Calculated properties

Formula; System; Theory; Remark; Precursor-state adsorption energy before reaction (negative = bound) [eV]; Reaction energy relative to the separated reactants [eV]
clean Si(001)-2×1, strained by −3.0% in its plane; reaction BH3(g) → BH2* + H* (dissociative adsorption) at the two atoms of one dimer (bare Si and bare Si), 2.22 nm² cell; HSE06-D3(BJ)//r2SCAN+rVV10; not checked against measurements; -2.07; -2.02